Calculated properties

η-Ti3NiAl2N(110), top layer Ti2NiAl2N, then Al and, on the other side, top layer Al, then 2 Ti by r²SCAN → mean surface energy 2.42 J/m², mean tensile surface stress averaged over directions 1.7 N/m
2H-MoTe2 (P63/mmc), oxygen substitutional on tellurium, growth conditions most conducive to defect formation by r2SCAN+rVV10 with HSE06 band edges → formation energy with Fermi level at valence band top (charge -1) 2.41 eV
Mg2CdZnS4 (I-42m), missing cadmium atom by r2SCAN with HSE06 band edges → emission width at 300 K (electron capture at charge -1) 0.42 eV
BaAg2MgV2O8 (P-3), interstitial hydrogen atom, equilibrated with the crystal's decomposition phases by r2SCAN with HSE06 band edges → formation energy with Fermi level at valence band top (charge +1) -1.03 eV, formation energy with Fermi level at valence band top (charge 0) 1.92 eV, formation energy with Fermi level at valence band top (charge -1) 5.76 eV
ordered Mg0.5Zn0.5O (P3m1), nitrogen substitutional on oxygen, 1a (0, 0, 0.61) by r2SCAN with HSE06 band edges → zero phonon line (hole capture at charge -1) 2.13 eV, relaxation energy (hole capture at charge -1) 0.65 eV, mean phonon energy (hole capture at charge -1) 52 meV, lower bound on the Huang Rhys factor (hole capture at charge -1) 12.5, classical barrier to nonradiative capture (hole capture at charge -1) 0.83 eV, emission peak if radiative (hole capture at charge -1) 1.47 eV
Gd2Ti0.5Ru1.5O7 (Fd-3m), random mixed crystal by HSE → computed band gap 1.67 eV
K2PbO2(010) (P-1), top layer Pb, then K, from the bulk band edges by HSE → electron affinity 1.22 eV
MnSnSb(111) (Fmmm), top layer Sb, then Mn by r²SCAN → outer atoms move out from slab middle (Sb) 0.29 Å
KNa2BO3 (Pmmn), silicon substitutional on boron, growth conditions most conducive to defect formation by r2SCAN with HSE06 band edges → formation energy with Fermi level in mid gap 1.78 eV
ordered ZnSe0.2S0.8 (I-4m2), selenium on the zinc site, 4e Wyckoff site, (x, y, z) = (0, 0, 0.2) by r2SCAN with HSE06 band edges → zero phonon line (hole capture at charge -1) 2.10 eV, relaxation energy (hole capture at charge -1) 1.08 eV, emission peak if radiative (hole capture at charge -1) 1.02 eV, emission width at 300 K (hole capture at charge -1) 0.56 eV
D88 Zr5Si3, neutral missing silicon atom, at the Si-rich extreme by r²SCAN → unrelaxed formation energy 4.21 eV
Fe2BP3O12 (P63/m), (10-12) surface, ending in O over half a plane of O, half a plane of O, half a plane of O, P, P, Fe and 2 O by r2SCAN+U → filled surface states above valence top 1.42 eV, empty surface states below conduction bottom 0.31 eV, tensile surface stress averaged over directions 0.5 N/m
BaAgScSe2S(011) (Cmcm), top layer Ag, then SeS by r²SCAN → outer atoms move out from slab middle (Ag) -0.11 Å
PdAs2O6 (P-31m) by r²SCAN → net magnetic moment 0.00 μB per atom
K(IF5)2(HF2) (I4/mcm), F and I on each other's sites, charge: 0 by r²SCAN → energy to exchange two nearby atoms 0.89 eV
BaAu2P4 (Fddd), silicon substitutional on phosphorus by r2SCAN with HSE06 band edges → zero phonon line (electron capture at charge 0) 0.41 eV, relaxation energy (electron capture at charge 0) 0.25 eV, mean phonon energy (electron capture at charge 0) 26 meV, lower bound on the Huang Rhys factor (electron capture at charge 0) 9.5, classical barrier to nonradiative capture (electron capture at charge 0) 0.03 eV
hexagonal InGaO3 (P63/mmc), In vacancy by r2SCAN with HSE06 band edges → transition level above valence band (-2/-3) 2.05 eV, transition level below conduction band (-2/-3) 1.22 eV
Ca3(BO3)2 (R-3c), Cl on O's site by r2SCAN with HSE06 band edges → emission width at 300 K (hole capture at charge -1) 1.03 eV
baddeleyite-type HfO2, silicon substitutional on hafnium complexed with an interstitial fluorine atom by HSE (remark: some electrons of Si_Hf–F_i(-3) may be the host's own; Si_Hf–F_i can rearrange into a lower defect; some electrons of Si_Hf(-2) may be the host's own; F_i can rearrange into a lower defect) → binding energy (positive if they attract) (Fermi level at the conduction band's bottom) 0.07 eV
double perovskite Ca2FeSbO6 by r2SCAN+U → energy above hull 0.0 meV/atom, density 5.03 g/cm³, formation energy with spin-orbit coupling -2.468 eV/atom
BaSr2O3(10-11) (P-3m1), top layer half a plane of Ba, then O, from the bulk band edges by r²SCAN → electron affinity 0.15 eV
IrO(Se2O5)(SeO3) (Cc) by r2SCAN+rVV10 → layer spacing in the crystal 6.15 Å, shortest contact between layers 2.59 Å
wurtzite AlN (P63mc), silicon substitutional on aluminum complexed with a zirconium substitutional on aluminum by PBE0 (remark: the host may rearrange around Si_Al–Zr_Al(-2)) → binding energy (positive if they attract) (Si_Al(-1) + Zr_Al(-1) → Si_Al–Zr_Al(-2)) 1.49 eV
NaCaSiO3(OH) (P21), missing calcium atom, growth conditions most conducive to defect formation by r2SCAN with HSE06 band edges → formation energy with Fermi level in mid gap 1.62 eV